Calculated properties

| Crystal | Symmetry | System | Functional | Remark | Result |
|---|---|---|---|---|---|
| regular Si-Si bond near the SiO2/Si0.5Ge0.5(001) interface with Si0.5Ge0.5 strained to Si | - | 1.6 Å into the Si0.5Ge0.5 from interface 1, total charge 0, reaction: among the atoms of Si-Si + H2O, a step that breaks Si-Si and O-H and forms Si-O, Si-H and Si-O | HSE06 + transition-state theory with a kT/h prefactor | one path at one site in one model; a more direct path may be much lower; not checked against measurements | log₁₀ of the forward reaction rate (s⁻¹) including zero-point energy at 125 °C -17.1; log₁₀ of the forward reaction rate (s⁻¹) including zero-point energy at 400 °C -4.6; log10 kr (s⁻¹, ZPE-corrected, T = 125 °C) -14.3; log10 kr (s⁻¹, ZPE-corrected, T = 400 °C) -2.9 |
| loss of one F atom from adsorbed SiF3N(CH3)2 to the surface, forming SiF2N(CH3)2* and F*, on Si-terminated NbSi2(10-12) | - | - | r²SCAN+rVV10//rev-vdW-DF2 | not checked against measurements | reaction energy relative to isolated adsorbed species, without coadsorbate interactions -0.89 eV |
| amorphous InGaZnO4 generated with a cooling rate of 3 K/ps | - | Ga atom (bonded to 4 O; 3.32 Å from the defect) at interstitial H (charge +1; as a hydroxyl; nearest metals Zn at 2.3 Å, In at 2.7 Å, In at 2.7 Å, In at 2.8 Å and Zn at 3.0 Å) | r2SCAN | such values missed their lab check; a learned potential made the glass | ⁷¹Ga quadrupolar coupling constant C_Q 21.5 MHz; EFG tensor asymmetry 0.39 |
| helium–thallium neutral-atom pair in isolation | - | lowest state identified, atoms colliding head-on, vs. initial relative kinetic energy | scalar-relativistic ωB97M-V | not checked against measurements; lacks spin-orbit coupling, which matters here | minimum internuclear distance at a collision energy of 1 eV 1.901 Å; minimum internuclear distance at a collision energy of 3 eV 1.587 Å; minimum internuclear distance at a collision energy of 10 eV 1.255 Å; minimum internuclear distance at a collision energy of 30 eV 0.977 Å; minimum internuclear distance at a collision energy of 100 eV 0.700 Å |
| the gas-phase ion-pair formation e⁻ + FeF(CO)3 → Fe(CO)3⁺ + F⁻ + e⁻ | - | - | ωB97M-V//ωB97X-D3(BJ) | not checked against measurements; a ground state's spin is unsure | thermochemical onset at 0 K 7.97 eV |
| amorphous In-Ga-Zn oxide (In:Ga:Zn = 1:2:1) | - | O atom (neighbours Ga at 1.85 Å (which has 4 O), Ga at 1.87 Å (4 O), In at 2.14 Å (5 O)), defect-free, quenched sample 1 | r2SCAN | not checked against measurements; a learned potential made the glass | initial-state O 1s core-level binding energy shift relative to the O average in the defect-free film 0.56 eV |
| the gas-phase ion-pair formation e⁻ + SiCl3(O2CH) → SiCl2(O2CH)⁺ + Cl⁻ + e⁻ | - | - | B2GP-PLYP-D3(BJ)//ωB97X-D3(BJ) | not checked against measurements | thermochemical onset at 0 K 7.91 eV |
| pseudomorphic Zn/Au(100) | - | - | rev-vdW-DF2 | the same calculation in r2SCAN+rVV10 missed its lab check on wetting | formation energy per atom of monolayer 1 relative to the unstrained bulk metal (negative = wetting) -0.17 eV; energy cost per atom of growing monolayer 2 from strain-free bulk metal -0.04 eV; energy cost per atom of growing monolayer 3 from strain-free bulk metal 0.02 eV; change in surface energy on adding the first monolayer, relative to the bulk metal -0.32 J m-2; binding energy per atom of the first monolayer relative to free atoms (positive = bound) 1.28 eV; E_buried − E_overlayer per film atom, for the first monolayer under the top substrate layer -0.42 eV |
| α-cristobalite SiO2(101) with 4.9 single silanols per nm² | - | C atom (in C12H34N4Zr; bonded to 3 H and N; C-N 1.45 Å) of reacted Zr(NEtMe)4 (turned into C12H34N4Zr (with H2 from the slab, on O)), coverage 0.61 per nm² | r²SCAN ΔSCF on r²SCAN+rVV10 geometries | its lab check passed, but had no case like this; other products may be lower | binding energy Eb of the carbon 1s level with respect to the vacuum level of the surface without adsorbates (calibrated to one measured line) 291.98 eV |
| CH2CH2CCCHCHC* + O* → CHCH2CCCHCHC* + OH* on Ir(211) | - | - | r²SCAN+rVV10//rev-vdW-DF2 | the same calculation in rev-vdW-DF2 missed its lab check | Ea relative to separately adsorbed reactants 1.53 eV |
| Si at the Rh(111)/TiN(111) coincidence interface with Ti-terminated TiN | - | solute replacing the most open Rh atom, one per 1.00 nm², 16:13 surface-cell coincidence, 13.9° rotation, strain on TiN -0.4% and -0.4% | r2SCAN | not checked against measurements; an idealized interface, with no sites tried inside the TiN | energy change on moving the solute from a substitutional site in bulk Rh to the segregation site 0.40 eV |
| HfSb | P213 | r2SCAN structure | PBEsol + Boltzmann transport with a constant relaxation time | the same calculation in r2SCAN missed its lab check on Hall coefficients for a constant mean free path; the mean Hall coefficient's sign depends on the scattering that is assumed | normal Hall coefficient at 295 K (low field, negative for n-type conduction) -0.610 ×10⁻¹⁰ m³/C |
| disilicon dinitride oxide (Si2ON2) | Cmc21, No. 36 | substitutional Ru impurity at the Si site | HSE06 | less sure for a partly filled d or f shell; the carriers may be the host's own; a charge may not be stable; the host's gap may be too narrow | (3-/4-) level relative to the valence band maximum 6.27 eV; (3-/4-) level's depth below the conduction band minimum 0.32 eV |
| Cl-covered Ge(111) | - | reaction SiH3(g) + Cl* → SiH3Cl(g) (abstraction by a radical) at a surface Ge atom, 1.25 nm² cell | HSE06-D3(BJ)//r²SCAN+rVV10 with a ωB97M-V cluster correction | r2SCAN+rVV10 missed its lab check on barriers | activation barrier from the adsorbed state 0.21 eV; energy of the transition state above the separated reactants 0.03 eV |
| LaCl3 (10-10) | - | reaction La* + THF(g) → La(THF)* at a top La atom (originally bonded to 8 Cl), 1.96 nm² supercell | RPBE//r²SCAN+rVV10 | not checked against measurements | reaction energy for uptake of the ligand -0.31 eV |
| CaMgSi2O6 glass | - | reaction Mg-O + H2O → Mg-OH + H-O of one molecule with one Mg-O bond, at one 2.01 Å bond picked as typical, with the attacked Mg bonded to 6 O, and the leaving O to 1 Si, 2 Mg and 1 Ca at angles of 100°, 110° and 126° to the bond | r²SCAN on r²SCAN+rVV10 geometries | the same calculation in r2SCAN+rVV10 missed its lab check on reaction energies; a learned potential made the glass; other bonds change too; the search is unsure in glasses with a metal; the attacked bond doesn't fully break | product-state energy with the free molecule plus empty glass as the zero of energy (negative = more stable) 0.90 eV |
| (111) face of Si with one Si–H bond per top-layer atom | - | ordered monolayer of the alkyne C14H26 (Si-H* + R-C≡CH → Si-CH=CHR*, R = dodecyl) | BEEF-vdW on rev-vdW-DF2 geometries | not checked against measurements; a small difference, which magnifies errors | reaction energy ΔEr per molecule inserted into the monolayer (from 3.13 to 3.91 molecules/nm², negative if downhill) -2.9 eV; reaction energy ΔEr per molecule inserted into the monolayer (from 3.91 to 5.21 molecules/nm², negative if downhill) 2.2 eV |
| amorphous In-Ga-Zn oxide (In:Ga:Zn = 3:1:2) | - | In atom (bonded to 6 O; 2.60 Å from the defect) at interstitial H (charge +1; as a hydroxyl; nearest metals In at 2.6 Å, In at 2.6 Å, In at 2.7 Å, Ga at 2.8 Å and Ga at 2.9 Å) | LAK on r²SCAN geometries | such values missed their lab check, which had only other elements; a learned potential made the glass | C_Q(¹¹⁵In) 214 MHz |
| OH overlayer on ZrSi2(021) (Si termination, c < a < b) | - | supercell area of 0.92 nm² | optB88-vdW//rev-vdW-DF2 | not checked against measurements; the surface itself rearranges; at best metastable in rev-vdW-DF2 | average formation energy per adsorbate at a coverage of 13.1 nm⁻², relative to gas-phase H2O and H2 -1.28 eV |
| pristine RuAl(110) | - | F atom (bonded to C; one of 2 alike) of intact adsorbed CF3, areal coverage of 1.00 per square nanometer | RPBE ΔSCF on r²SCAN+rVV10 geometries | its lab check passed, but had no case like this; at best metastable, as a reacted form is lower | fluorine 1s electron binding energy below the Fermi level after calibration against a single experimental peak 686.03 eV |
| gas-phase reaction Ru(cyclo[CHCHCHCHN])(EtCp) + SiH(NH2)3 → RuH(EtCp) + Si(NH2)3(cyclo[NCHCHCHCH]) | - | second reactant: a molecular model of a hydride on nitride; surface modeled: silicon nitride | transition-state theory with Eckart tunneling on ωB97M-V//ωB97X-D3(BJ) | not checked against measurements; in ωB97M-V at 300 °C it's limited by the products' separation, so only an upper bound; another of the model's groups binds in the highest saddle, which may lie too low | decadic logarithm of the fraction of reactive collisions in the infinite-pressure limit at 100 °C -25.1; decadic logarithm of the fraction of reactive collisions in the infinite-pressure limit at 200 °C -19.5; decadic logarithm of the fraction of reactive collisions in the infinite-pressure limit at 300 °C -15.9; decadic logarithm of the fraction of reactive collisions in the infinite-pressure limit at 400 °C -13.4 |
| gas-phase electron-impact dissociative ionization TiOI + e⁻ → I⁺ + TiO + 2e⁻ | - | - | B2GP-PLYP-D3(BJ)//ωB97X-D3(BJ) | not checked against measurements; includes a large, rough spin-orbit shift | thermochemical onset at 0 K 13.60 eV |
| a-InGaZnO (In:Ga:Zn = 5:1:3) | - | O atom (bonded to 4 In; 3.09 Å from the defect) at interstitial H (charge +1; as a hydroxyl; nearest metals Zn at 2.2 Å, Ga at 2.5 Å, In at 2.7 Å, In at 2.7 Å and In at 2.7 Å) | r2SCAN | such values missed their lab check; a learned potential made the glass; the structure isn't a minimum in HSE06; the sign means little, as η is near 1 | C_Q (e²qQ/h) of ¹⁷O 2.38 MHz; EFG tensor asymmetry 0.91 |
| MoO2Cl2 adsorbed on Ru(0001)-(2×2)-O with 0.25 ML O in hcp hollows | - | non-dissociative adsorption, θ = 0.99 nm⁻² | rev-vdW-DF2 | at best metastable, as a reacted form is lower in r2SCAN+rVV10 | shortest adsorbate–surface Mo–O distance 1.99 Å |
| amorphous In-Ga-Zn oxide (In:Ga:Zn = 1:1:2) | - | Zn atom (neighbours O at 1.86, 1.94 and 2.24 Å; H at 1.69 Å; nearest metal Ga at 2.77 Å; 1.69 Å from the defect) at an O vacancy holding one H (charge 0; as H on metal; the missing O was bonded to 1 In and 3 Zn; nearest metals Zn at 1.7 Å, In at 1.9 Å, Zn at 2.1 Å, Zn at 2.6 Å and Zn at 3.5 Å) | HSE06 on r²SCAN geometries | a learned potential made the glass; it may ionize in a larger cell; this form is never the stable one in HSE06 | local s spin magnetization inside the PAW sphere -0.004 electrons; α minus β p-electron population in the atom's PAW sphere 0.004 electrons; l = 2 spin population in the atom's PAW augmentation sphere 0.020 electrons |
| an adatom of O on free-standing monolayer WSi2N4 | - | - | HSE06 | such sites, shapes and spins missed their lab check | total spin magnetisation (q = +1) 1 Bohr magnetons; nearest-neighbour O–Si distance in charge state +1 1.64 Å; O atom height h relative to the outer atomic plane of the sheet at charge +1 2.16 Å; net Bader charge of O in the +1 charge state -0.89 e; total spin magnetisation (q = 0) 0.0 Bohr magnetons; nearest-neighbour O–Si distance in charge state 0 1.52 Å |
| In-doped rocksalt Al0.83Sc0.17N with 4.17% of the cation sites substituted | - | fully relaxed, single Al38Sc8In2N48 SQS | r²SCAN+rVV10 | - | Al effective coordination number 5.9; mean bond length around Al 2.053 Å; Sc effective coordination number 5.9; mean bond length around Sc 2.145 Å; In effective coordination number 5.9; mean bond length around In 2.166 Å |
| H interstitial in amorphous In-Ga-Zn-O (In:Ga:Zn = 5:1:6) | - | two H–Zn bonds (1.67 Å, 1.77 Å), first O neighbour of H at 2.50 Å, defect in the -1 charge state | r2SCAN | a learned potential made the glass; this method's wavenumbers just missed their lab check | highest H vibrational frequency in the harmonic approximation 1448 cm-1; H Bader charge -0.45 e |
| monoclinic (P21/c) ZrO2 with Ge on 12.5% of the cation sites, with the dopants clustered on neighbouring sites | - | stress-free, Zr28Ge4O64 cell | HSE06 | not checked against measurements | calculated band gap (counting any defect levels) 5.15 eV |
| gas-phase dissociative ionization e⁻ + La(OMe)3 → La(OMe)2⁺ + OCH3 + 2 e⁻ | - | - | r²SCAN-D4//ωB97X-D3(BJ) | not checked against measurements | thermochemical onset at 0 K 9.15 eV |
| the reaction acac* + NH3* → Hacac* + NH2* on Mo(110) | - | Hacac: acetylacetone (enol), acac: acetylacetonate | r²SCAN+rVV10//rev-vdW-DF2 | the same calculation in rev-vdW-DF2 missed its lab check; the barrier may be too low, as DFT didn't follow the whole path | Ea relative to separately adsorbed reactants 1.07 eV |
| β-trisilicon tetranitride | - | interstitial C, charge 0, spin 1, about Cs symmetry, nucleus: Si with 4 N at 1.72 to 1.74 Å, 3.3 Å from the atom with the most spin, mean of 2 alike | r²SCAN on HSE06 geometries | - | net spin within the atom's Voronoi cell 0.001 electrons |